Simulation summary

Co4CuAgAl2 [Cmmm, #65]
functional: MACE-MPA-0 (machine-learned potential)
remark: doubtful: the cell and its end members may not have kept one structure
alloy formation enthalpy from the I4/mmm parent compounds Co2CuAl and Co2AgAl: 8.991 meV per atom